First-principles data

According to rev-vdW-DF2//r2SCAN+rVV10, the reaction Ru(EtCp)2 → C14H17Ru* + H* (by C-H scission, on the surface's metal atoms; Ru(EtCp)2 = bis(ethylcyclopentadienyl)ruthenium) at a full inhibitor layer of (dimethylamino)dimethyl(octyl)silane (bound by SiMe2(nOct)(NMe2) → SiC12H28N* + ½ H2; 1.1 per nm²) on clean TiN(100) (in-plane cell area 1.78 nm²) (remark: not checked against measurements; its electronic state is in doubt) has an activation barrier from the adsorbed state of 1.86 eV.

According to ωB97M-V//r2SCAN+rVV10, the reaction [C2H5O]* + Hf(NEtMe)4 → NEtMe* + [C2H5O]Hf(NEtMe)3 (Hf(NEtMe)4 = tetrakis(ethylmethylamido)hafnium) at a full inhibitor layer of ethanol (bound by EtOH + OH* → C2H5O* + H2O; 5.9 per nm²), less one molecule per cell, on amorphous HfO2 with 6.7 OH/nm² (in-plane cell area 1.19 nm²) (remark: not checked against measurements; crowded by its periodic images; from a constrained structure, not a true saddle; one patch of a glass that a learned potential made) has an activation barrier from the adsorbed state of 1.93 eV.

According to ωB97M-V//r2SCAN+rVV10, the reaction O-H* + AlHMe2 → O-AlHMe* + CH4 (AlHMe2 = hydridodimethylaluminium) on amorphous SiO2 with 4.1 OH per nm² (1.45 nm² cell) (remark: r2SCAN+rVV10 missed its lab check on barriers; one patch of a glass that a learned potential made; the slab has a lower form) has an activation barrier from the adsorbed state of 0.52 eV and an apparent barrier (transition state vs. separated reactants) of -0.74 eV.